{"compound": "Hf₃InP", "space_group": "Cmcm", "system": "+0.8% uniaxial strain along [010]", "method": "MACE-MPA-0 (machine-learned potential)", "strain-induced change in total energy [meV/atom]": 0.217, "uniaxial tensile stress (negative in compression) [GPa]": 0.415}
{"compound": "PtCoO₂", "space_group": "R3̄m", "system": "+3% uniaxial strain along [0001]", "method": "PET-OMAD-S (machine-learned potential)", "strain-induced change in total energy [meV/atom]": 13.92, "uniaxial tensile stress (negative in compression) [GPa]": 14.69}
{"compound": "YSc₄N₅", "space_group": "R3̄m", "system": "+2% uniaxial strain along [1-100], other dimensions held", "method": "PBEsol", "strain-induced change in total energy [meV/atom]": 5.548, "uniaxial tensile stress (negative in compression) [GPa]": 7.662}
{"compound": "ε-iron monosilicide", "space_group": "P2₁3", "system": "-3% biaxial strain in the (110) plane", "method": "PET-MAD-S 1.6 (machine-learned potential)", "strain-induced change in total energy [meV/atom]": 28.51, "mean in-plane stress (negative in compression) [GPa]": -14.61}
{"compound": "gamma-indium(II) selenide", "system": "+2.4% biaxial strain in the (10-10) plane, other dimensions held", "method": "MACE-MPA-0+D3(BJ) (machine-learned potential)", "strain-induced change in total energy [meV/atom]": 6.074, "mean in-plane stress (negative in compression) [GPa]": 1.248}
{"compound": "SiSn", "space_group": "P4122", "system": "+1.8% shear strain between [100] and [001]", "method": "r2SCAN", "strain-induced change in total energy [meV/atom]": 1.326, "shearing stress (τ) [GPa]": 0.879}
{"compound": "RhNiPt₂Al₄", "space_group": "Imm2", "system": "-2.4% uniaxial strain along [010], other dimensions held", "method": "MACE-MPA-0 (machine-learned potential)", "remark": "doubtful: it relaxed to a cell whose proportions differ from the given one's by over 8%", "strain-induced change in total energy [meV/atom]": 6.949, "uniaxial tensile stress (negative in compression) [GPa]": -7.156}
{"compound": "Zn₆S₃Se₂Te", "space_group": "R3m", "system": "+1.5% shear strain between [0001] and [1-100]", "method": "PET-OMat-S (machine-learned potential)", "strain-induced change in total energy [meV/atom]": 0.381, "shearing stress (τ) [GPa]": 0.358}